Computed values

Crystal  System  Method  Remark  Local s spin magnetization inside the PAW sphere [electrons]  α minus β p-electron population in the atom's PAW sphere [electrons]  d-projected spin population within the atomic PAW sphere [electrons]
a-InGaZnO4 at a low density of 5.53 g/cm³  In atom (neighbours O at 2.02, 2.07, 2.08 and 2.10 Å; nearest metal Zn at 3.20 Å; 4.49 Å from the defect) at an O vacancy holding one H (charge 0; as H on metal; the missing O was bonded to 1 In and 2 Zn; nearest metals Zn at 1.3 Å, Zn at 2.1 Å, In at 2.1 Å, Ga at 3.1 Å and Zn at 3.7 Å)  r²SCAN  a learned potential made the glass; it may ionize in a larger cell; this form is never the stable one in HSE06  0.005  0.001  0.000